Calculated properties

Calculations on SnSSe (space group No. 49) with PET-OMat-S+D3(BJ) (machine-learned potential) yield a relative energy vs. the Ima2 ordering with 71% heteroatomic pairs of 1.100 meV per atom.